{"compound": "NpScMg2N4", "space_group": "P2/m, #10", "method": "HSE06 hybrid DFT", "calculated smallest direct gap [eV]": 2.36}
{"compound": "Ga2ZnPt", "space_group": "Cmcm, #63", "method": "r2SCAN meta-GGA", "Fermi-level density of states g(E_F) in the presence of SOC [per eV per atom]": 0.27}